Simulation summary

optB88-vdW//r²SCAN+rVV10 predicts that the reaction Mo(CO)6 → Mo(CO)5* + CO at a full inhibitor layer of trichloro(propyl)silane (bound by Si(nPr)Cl3 + H* → SiC3H7Cl2* + HCl; 2.7 per nm²), less one molecule per cell, on amorphous Al2O3 with 7.2 OH per nm² (1.11 nm² cell) (remark: not checked against measurements; one patch of a glass that a learned potential made; the separated products may be too high; the slab has a lower form) has a reaction energy (from the separated reactants to the separated products) of 0.27 eV.